transition-state theory on optB88-vdW//r2SCAN+rVV10 (no better than guessing on published processes) run on bare Cu(111) against SiOCH (modelled by methylated amorphous SiO2 with 2.8 Si-CH3 and 1.4 OH per nm²), initial uptake of (ethylcyclopentadienyl)(pyrrolyl)ruthenium with no inhibitor, 10 Pa precursor partial pressure (remark: r2SCAN+rVV10 missed its lab check on sticking probabilities; first steps on ideal surfaces, not a film's selectivity; one patch of a glass that a learned potential made; the limits are for a further step that takes 1 s or no time; the slab may have a lower form; this approach missed its lab check on selectivity; uptake on Cu(111) may be too high) finished: lower limit of log10 of the uptake rate on Cu(111) over that on SiOCH (150 °C) = 2.9, lower limit of log10 of the uptake rate on Cu(111) over that on SiOCH (250 °C) = 0.7, lower limit of log10 of the uptake rate on Cu(111) over that on SiOCH (350 °C) = 0.0, upper limit of log10 of the uptake rate on Cu(111) over that on SiOCH (150 °C) = 10.0, upper limit of log10 of the uptake rate on Cu(111) over that on SiOCH (250 °C) = 4.6, upper limit of log10 of the uptake rate on Cu(111) over that on SiOCH (350 °C) = 3.3